Calculated properties

## tetragonal ZrRa<sub>2</sub>O<sub>4</sub> [I4/mmm, no. 139], V<sub>Zr</sub> (q = 0) defect, 35-atom cell
mBEEF results
total magnetic moment per cell: 3.999 Bohr magnetons
highest spin magnetic moment among all atomic sites: 0.694 Bohr magnetons